{"compound": "GeMoO5", "space_group": "P21/c", "method": "r²SCAN+rVV10", "mass density [g/cm^3]": 5.71, "atomisation energy per atom [eV atom⁻¹]": 5.42}
{"compound": "RuIrSe4", "space_group": "#14", "method": "r²SCAN+rVV10", "mass density [g/cm^3]": 9.46, "decomposition energy (negative if stable) [meV atom⁻¹]": 57, "atomisation energy per atom [eV atom⁻¹]": 4.61, "density of states at the Fermi energy [per eV per atom]": 0.68}
{"compound": "GaTiIrO5", "space_group": "#9", "method": "r²SCAN+U", "mass density [g/cm^3]": 7.69}
{"compound": "Sc3Zr3OsSb2", "space_group": "#189", "method": "GGA-PBEsol", "mass density [g/cm^3]": 7.21, "decomposition energy (negative if stable) [meV atom⁻¹]": 39, "density of states at the Fermi energy [per eV per atom]": 1.54}